Task: estimate the ωB97M-V//ωB97X-D3(BJ) result for the gas-phase dissociation Si(iPr)F3 → SiF3 + iPr (remark: not checked against measurements).
Answer: BDE(0 K) 4.07 eV

Task: estimate the PBE0-D3(BJ)//ωB97X-D3(BJ) result for the gas-phase dissociation IrO2 → IrO + O (remark: not checked against measurements; includes a large, rough spin-orbit shift; a ground state's spin is unsure).
Answer: BDE(0 K) 5.28 eV

Q: What does PBE0-D3(BJ)//ωB97X-D3(BJ) give for the gas-phase dissociation MoO2Cl(OtBu) → MoOCl(OtBu) + O (remark: not checked against measurements)?
A: The BDE(0 K) is 6.15 eV.

Q: What does ωB97M-V//ωB97X-D3(BJ) give for the gas-phase dissociation W(CO)5(CNMe) → W(CO)5 + CNMe (CNMe: methyl isocyanide) (remark: not checked against measurements)?
A: The BDE(0 K) is 2.11 eV.

Q: What does PBE0-D3(BJ)//ωB97X-D3(BJ) give for the reaction WHCl₅(g) → WHCl₄(g) + Cl(g) (remark: not checked against measurements)?
A: The BDE(0 K) is 2.25 eV.

Q: What does CCSD(T)//ωB97X-D3(BJ) give for the removal of OH from gaseous ZrO(OH) to leave ZrO (remark: not checked against measurements; a ground state's spin is unsure)?
A: The BDE(0 K) is 5.11 eV.

Task: estimate the ωB97M-V//ωB97X-D3(BJ) result for the gas-phase dissociation Ru(allyl)Br(CO)2 → Ru(allyl)(CO)2 + Br (remark: not checked against measurements).
Answer: BDE(0 K) 2.52 eV

Task: estimate the ωB97M-V//ωB97X-D3(BJ) result for vapor-phase Pt(CO) splitting into one platinum atom and CO (remark: not checked against measurements; includes a large, rough spin-orbit shift; a ground state's spin is unsure).
Answer: BDE(0 K) 2.53 eV

Task: estimate the r²SCAN-D4//ωB97X-D3(BJ) result for the gas-phase dissociation BHEt → BH + C2H5 (remark: not checked against measurements).
Answer: BDE(0 K) 3.73 eV

Q: What does r²SCAN-D4//ωB97X-D3(BJ) give for the reaction VO₂F(g) → VO₂(g) + F(g) (remark: not checked against measurements)?
A: The BDE(0 K) is 5.87 eV.

Q: What does ωB97M-V//ωB97X-D3(BJ) give for the gas-phase dissociation SnMe4 → SnMe3 + CH3 (remark: not checked against measurements)?
A: The BDE(0 K) is 3.00 eV.

Q: What does PBE0-D3(BJ)//ωB97X-D3(BJ) give for the reaction BHI(g) → BI(g) + H(g) (remark: not checked against measurements)?
A: The BDE(0 K) is 3.07 eV.

Task: estimate the CCSD(T)//ωB97X-D3(BJ) result for the removal of NH₂ from gaseous WCl₂(NH₂) to leave WCl₂ (remark: not checked against measurements; a ground state's spin is unsure).
Answer: BDE(0 K) 4.24 eV

Q: What does PBE0-D3(BJ)//ωB97X-D3(BJ) give for the gas-phase dissociation AlH(tBu) → AlH + tBu (remark: not checked against measurements)?
A: The BDE(0 K) is 1.44 eV.

Task: estimate the CCSD(T)//ωB97X-D3(BJ) result for the gas-phase dissociation GaMe(NHMe) → GaMe + NHMe (remark: not checked against measurements).
Answer: BDE(0 K) 1.84 eV

Q: What does r²SCAN-D4//ωB97X-D3(BJ) give for the gas-phase dissociation GaCl2(NEt2) → GaCl2 + NEt2 (remark: not checked against measurements)?
A: The BDE(0 K) is 2.87 eV.

Task: estimate the ωB97M-V//ωB97X-D3(BJ) result for the reaction BH₂F(g) → BH₂(g) + F(g) (remark: not checked against measurements).
Answer: BDE(0 K) 7.31 eV

Task: estimate the r²SCAN-D4//ωB97X-D3(BJ) result for vapor-phase Ag(CO) splitting into one silver atom and CO (remark: not checked against measurements).
Answer: BDE(0 K) 0.19 eV

Task: estimate the ωB97M-V//ωB97X-D3(BJ) result for the gas-phase dissociation GaCl2(Me-amd) → GaCl2 + Me-amd (Me-amd: N,N'-dimethylacetamidinato) (remark: not checked against measurements).
Answer: BDE(0 K) 4.11 eV

Task: estimate the B2GP-PLYP-D3(BJ)//ωB97X-D3(BJ) result for the reaction InCl₂Br(g) → InCl₂(g) + Br(g) (remark: not checked against measurements).
Answer: BDE(0 K) 3.15 eV

Task: estimate the CCSD(T)//ωB97X-D3(BJ) result for the gas-phase dissociation TiO(OH)2 → TiO(OH) + OH (remark: not checked against measurements; some of this molecule's thresholds have a large triples correction).
Answer: BDE(0 K) 5.53 eV

Task: estimate the PBE0-D3(BJ)//ωB97X-D3(BJ) result for the gas-phase dissociation GeH2Et → GeHEt + H (remark: not checked against measurements).
Answer: BDE(0 K) 2.39 eV

Task: estimate the CCSD(T)//ωB97X-D3(BJ) result for the gas-phase dissociation LiH → Li + H (remark: not checked against measurements).
Answer: BDE(0 K) 2.40 eV

Task: estimate the ωB97M-V//ωB97X-D3(BJ) result for the removal of CO from gaseous IrF(CO)₃ to leave IrF(CO)₂ (remark: not checked against measurements).
Answer: BDE(0 K) 1.39 eV